hybrid DFT (HSE06) predicts that Nb$_{2}$MoGe$_{2}$ in #127 has a DOS within ~0.2 eV of E$_{F}$ of 0.458 states/eV per atom, a Voigt–Reuss–Hill shear modulus of 112.2 GPa, a Young's modulus (Voigt–Reuss–Hill average) of 285.3 GPa, an elastic tensor component C$_{11}$ of 352.3 GPa, an elastic tensor component C$_{12}$ of 154.1 GPa and an elastic tensor component C$_{13}$ of 144.8 GPa. TM gives TiZr$_{2}$Rh$_{4}$Zn in #166 a DOS within ~0.2 eV of E$_{F}$ of 0.923 states/eV per atom.